Calculations on a free-standing (111) film of 5 cation layers cut from polar orthorhombic (Pca21) ZrO2 (polar axis c, with 1 × (O replaced by 2 F) on each face per 46 Å² cell) with one-shot HSE06 on r2SCAN+rVV10 orbitals and geometries (remark: not checked against measurements; it may have no barrier to the lower form; only metastable; the k-mesh can miss a band edge) yield an electron affinity (from the bulk band edge, polarization's positive face) of 2.65 eV and an electron affinity (from the bulk band edge, polarization's negative face) of 3.90 eV.
Calculations on a freestanding HfO2 membrane with (001) faces and 3 cation layers, derived from the tetragonal P42/nmc polymorph (indices defined for lattice constants 3.6, 3.6, 5.2 Å, nothing adsorbed, not allowed to lower its symmetry) with one-shot HSE06 on r2SCAN+rVV10 orbitals and geometries (remark: not checked against measurements; keeps its phase only while its symmetry is held; the k-mesh can miss a band edge) yield an electron affinity (from the bulk band edge, mean of both faces) of 2.44 eV.
With HSE06 on r2SCAN+rVV10 geometries, we obtain for a freestanding Hf0.5Zr0.5O2 membrane with (001) faces and 6 cation layers, derived from the tetragonal P42/nmc polymorph (pristine surface, alternating planes of hafnium and zirconium, indexed using lattice parameters 3.6, 3.6 and 5.2 Å) (remark: not checked against measurements; the k-mesh can miss a band edge) an electron affinity (from the bulk band edge, mean of both faces) of 3.00 eV.
With one-shot HSE06 on r2SCAN+rVV10 orbitals and geometries, we obtain for a free-standing (001) film of 6 cation layers cut from anatase (I41/amd) TiO2 (2×2 cell, with 6 HF taken up on each face per 57 Å² cell) (remark: not checked against measurements; some molecules are loosely bound and turn easily; sensitive to the arrangement of H; one-shot gaps come out too wide in this compound; the k-mesh can miss a band edge) an electron affinity (from the bulk band edge, mean of both faces) of 4.50 eV.